Q: What does rev-vdW-DF2 give for the transition state for diffusion of N into the Mo/Si-terminated tetragonal MoSi2(110) surface (the most weakly bound atom of an adsorbed layer of 5.6 N atoms/nm² (3 per cell), with the others left on the surface, between its most stable site on the surface and that up to 2.15 Å deep) (remark: the saddle leads to a state with another adatom moved)?
A: The vibrational frequency of N in the fixed host (lower of two modes across the path) is 285 cm⁻¹ and the vibrational frequency of N in the fixed host (higher of two modes across the path) is 904 cm⁻¹.